Task: estimate the rev-vdW-DF2//r²SCAN+rVV10 result for the etch step (*Si)(*SiH)2SiF + H2O(g) → (*Si)(*SiH)SiF(OH) + *SiH2 (H2O breaking the Si-Si chain bond) on Si(110) with a single hydrogen atom chemisorbed on each first-layer silicon atom (1.25 nm² slab model) (remark: not checked against measurements).
Answer: adsorption energy before reaction (negative if bound) -0.21 eV and reaction energy (from the separated reactants to the product) 0.07 eV

Q: What does HSE06-D3(BJ)//r²SCAN+rVV10 with a ωB97M-V cluster correction give for the etch step (*O)2SiCl2 + HF(g) → (*O)SiCl2F + *OH (HF breaking the Si-O back bond) on hydroxylated (0001) surface of α-quartz SiO2 with 9.7 geminal Si-OH groups per nm² (1.44 nm² slab model) (remark: not checked against measurements)?
A: The adsorption energy before reaction (negative if bound) is -0.44 eV and the reaction energy (from the separated reactants to the product) is 0.11 eV.